ScPtCu2 [P4/mmm]
functional: DFT-PBEsol
θD from the mean sound velocity: 271.3 K

MgIrRuCoC [Pmmm]
functional: DFT-HSE06
θD from the mean sound velocity: 543.4 K